Computed values

| crystal | symmetry | case | functional | cleavage stress σ at an opening of 2.2 Å (unrelaxed) [GPa] |
|---|---|---|---|---|
| cubic silicon | Fd-3m, no. 227 | cleavage along a (100) plane doped with Bi at Si sites, Γ_Bi = 1.69 nm⁻² (1 per 4 primitive 2D cells), cell charge q = 0, cleaved between atomic planes spaced by 1.36 Å | r2SCAN | 4.44 |